DFT results

Compound; Symmetry; Case; Functional; net atomic charge from Bader analysis for one N atom 2.0 Å from the center of the defect [e]; ⟨q_Bader⟩ over 3 Si atoms at 2.2 Å from the defect centre [e]; ⟨q_Bader⟩ over 3 N atoms at 2.9 Å from the defect centre [e]; ⟨q_Bader⟩ over 3 N atoms at 3.0 Å from the defect centre [e]; ⟨q_Bader⟩ over 3 Si atoms at 3.1 Å from the defect centre [e]; net atomic charge from Bader analysis for one N atom 3.1 Å from the center of the defect [e]
beta-Si3N4; P63/m; As on N's site, charge +2, on the N site with 3 Si at 1.73 Å; DFT (r2SCAN); -2.03; 2.96; -2.31; -2.31; 3.06; -2.28